Calculated properties

| Formula | Space group | System | Functional | Remark | Result |
|---|---|---|---|---|---|
| bare TiN(100) | - | surface Ti atom (bonded to H and 5 N, and to Si of the adsorbate; 0.1 Å below the adsorbate-free surface's top heavy atom) beside the adsorbed product of the step SiH4 → SiH3* + H*, coverage 0.86 per nm² | RPBE ΔSCF on r²SCAN+rVV10 geometries | its lab check passed, but had no case like this; the program warned about the relaxation's electronic state; the product may have lower forms | XPS chemical shift of Ti 2p3/2 from the substrate component 0.12 eV |
| amorphous Ga-Zn oxide (Ga:Zn = 1:1) | - | O atom (bonded to 2 Ga and 1 Zn; 2.65 Å from the defect) at an O vacancy holding one H (charge -1; as H on metal; the missing O was bonded to 2 Ga and 2 Zn; nearest metals Ga at 1.7 Å, Zn at 2.1 Å, Ga at 2.3 Å, Zn at 2.4 Å and Zn at 2.8 Å) | r²SCAN | such values missed their lab check; a learned potential made the glass; it may ionize in a larger cell; metals trap two of the electrons; the sign means little, as η is near 1 | ¹⁷O quadrupole coupling constant (C_Q) -4.36 MHz; asymmetry ηQ of the quadrupole coupling tensor 0.98 |
| HfSiO4 | I4_1/amd, #141 | Mn atom occupying a Hf lattice site (Mn(Hf)), charge +2, spin 5/2, about Cs symmetry, nucleus: O with 1 Si at 1.63 Å and 2 Hf at 2.14 to 2.24 Å, 5.12 Å from the atom with the most spin, mean of 2 alike | DD-PBE0 on HSE06 geometries | - | isotropic ¹⁷O hyperfine constant A_iso -2.02 MHz; uniaxial hyperfine constant b of the oxygen-17 nucleus (A∥ = a + 2b) -1.82 MHz; ¹⁷O nuclear quadrupole coupling e²Qq/h -2.50 MHz; Voronoi spin population of the atom 0.048 electrons |
| single Co adatom on Al(111) with 0.25 ML Zn substituted into the top layer | - | - | r²SCAN+rVV10 | a lower site may have been missed; functionals disagree on its spin; the added element's arrangement is assumed | nearest-neighbour distance to Al at the saddle point for the most facile hop 2.35 Å; saddle-point height over the outermost atom of the clean surface, lowest-energy hopping path 1.67 Å; magnitude of the adatom's Hirshfeld magnetic moment (spin only) at the easiest hop's transition state 1.82 Bohr magnetons |
| amorphous multicomponent oxide with In, Ga and Zn cations in a mole ratio of 3:2:1 | - | In atom (bonded to 4 O; to 6 O without the defect; 3.55 Å from the defect) at an O vacancy (charge +2; the missing O was bonded to 1 In and 2 Ga; nearest metals Ga at 1.9 Å, Ga at 2.1 Å, In at 2.1 Å, In at 3.3 Å and Ga at 3.5 Å) | LAK on r²SCAN geometries | such values missed their lab check, which had only other elements; a learned potential made the glass; includes a lasting rearrangement of the glass; the sign means little, as η is near 1 | ¹¹⁵In quadrupolar coupling constant C_Q -342 MHz |
| Si2N2O | Cmc21 | Al on Si's site next to interstitial H, in its lowest form at each charge | HSE | the pair may not be bound; not checked against measurements | relaxation volume ΔV_rel of the -2 charge state, Fermi energy at the valence band edge 12.3 Å³; relaxation volume for q = -2, EF at the CBM -6.2 Å³; gradient of formation energy against tensile biaxial strain, (001) plane, charge -2, p-type limit (EF at VBM) -151 meV/%; slope of defect formation energy vs. tensile strain, uniaxial stress along [100], charge -2, Fermi level at the valence band edge -101 meV/% |
| F-terminated Si(100)-(2×1) (one F per dimer atom) | - | one impact of a neutral 75 eV Ar atom, perpendicular impact 0.1 Å from the topmost atom (F), trajectory 0.11 Å from F at +1.5 Å relative to the top and 0.60 Å from Si at the top, substrate T = 0 K | r²SCAN+rVV10 on r²SCAN geometries | not checked against measurements; an atom ended towards the impact's periodic image; the slab is thin for this impact; not converged with the k-mesh; one trajectory, not a mean | post-impact energy of the relaxed slab and all species leaving it, kinetic energy excluded, with respect to the original slab and the isolated projectile 17.34 eV |
| SiH2CH3* on Si-terminated Mo3Si(110) precovered by CO* at 3.0 nm⁻² | - | periodic surface cell of 1.35 square nanometres | r²SCAN+rVV10//rev-vdW-DF2 | the same calculation in rev-vdW-DF2 missed its lab check on clean surfaces | ΔE_form with CH4, SiH4 and H2 gases as the energy reference -1.24 eV; ΔΔE_ads vs. clean surface (positive = weaker binding) -0.04 eV |
| clean Si(001) (2×1) with two atomic layers of Ge on top | - | neutral S atom on Si's site, 2.36 nm² simulation cell | r²SCAN+rVV10 | this method missed its lab check; includes a rearrangement of the surface; may include the trapping of the dopant's carrier; the dopant has lost some of that site's bonds | E_seg(9→6), negative = favourable -0.17 eV |
| wurtzite ZnO(10-10) fluorinated to 11.9 F nm⁻² | - | etch step *ZnF + *O + HF(g) + HF(g) → *ZnF-F + *O-H + HF(g), where F is shared with Zn and Zn (HF splitting its H-F bond over ZnF and O, with a second HF as the proton's relay), site Zn initially bonded to O (1.88 Å), O (1.93 Å), O (1.99 Å) and F (2.05 Å), 1.34 nm² cell | HSE06-D3(BJ)//r²SCAN+rVV10 | not checked against measurements; a barrierless path may exist; a higher saddle may lie on the way; the saddle covers only a later part of the step; the saddle covers only part of the step; the saddle may be that of another motion; the surface is metastable, as it has a lower form | ΔE‡_rev (adsorbed products → TS) -0.05 eV |
| lone Pt adatom on Pt(111) capped with one pseudomorphic Cu monolayer | - | - | transition-state theory on r²SCAN+rVV10 | not checked against measurements; the program warned about an electronic state; the added element's arrangement is assumed; the prefactor is assumed, and may be tenfold off; only a scale, as the barrier is under 3 kT | single-path hopping rate in the most favorable direction at 250 °C 5.6e+11 s⁻¹; single-path hopping rate in the most favorable direction at 400 °C 1.4e+12 s⁻¹ |
| SiCl2I* dissociation to SiCl2* + I* over Si-terminated HfSi(210) (lattice constants b < c < a) | - | - | rev-vdW-DF2 | not checked against measurements | reaction energy relative to isolated adsorbed species, without coadsorbate interactions -0.22 eV |